First-principles data

SrRhCoAs2 [I-4m2], (100) surface, 3.9 Å film; HSE12 (remark: doubtful: it includes the strain energy of another functional's geometry); surface energy 0.6 J/m2
Sr₈Ag intermetallic [I4/mmm, #139], (100) surface, thickness t = 6.8 Å; r2SCAN+SOC (remark: doubtful: it includes the strain energy of another functional's geometry); surface energy 0.3 J/m2
gallium aluminum arsenide GaAlAs₂ [Imm2, #44], (100) surface, thickness t = 7.4 Å; r²SCAN; surface energy 0.3 J/m2
zirconium titanium nitride ZrTiN₂ [P3̄m1, #164], (101̄0) surface, thickness t = 6.3 Å; HSE06 (remark: doubtful: it includes the strain energy of another functional's geometry); surface energy 2.6 J/m2
K₃Na₃Bi₂ intermetallic [P3m1, #156], (112̄0) surface, thickness t = 5.6 Å; HSE06; surface energy 0.2 J/m2
SrMg₄ intermetallic [I4/m, #87], (110) surface, thickness t = 20.3 Å; PBEsol; surface energy 0.7 J/m2
Sc₅PdGa₄ intermetallic [P4/mmm, #123], (110) surface, thickness t = 9.4 Å; PBEsol; surface energy 1.4 J/m2
RhSbO₄ [P2₁/c, #14], (010) surface, thickness t = 9.2 Å; MS-PBEl (remark: doubtful: it includes the strain energy of another functional's geometry); surface energy 1.2 J/m2
InGa4P4Sb [Imm2], (100) surface, 7.9 Å film; WC (remark: doubtful: it includes the strain energy of another functional's geometry); surface energy 0.7 J/m2
Fe3PtPd2 [Pmmm], (110) surface, 6.5 Å film; PBEsol; surface energy 2.0 J/m2
Ti₃Nb₂Al₂ intermetallic [R3̄m, #166], (101̄1) surface, thickness t = 7.6 Å; PET-OMat-S (machine-learned potential); surface energy 2.2 J/m2
gallium aluminum arsenide GaAl₄As₅ [I4̄m2, #119], (100) surface, thickness t = 8.0 Å; PET-OMAD-S (machine-learned potential); surface energy 0.7 J/m2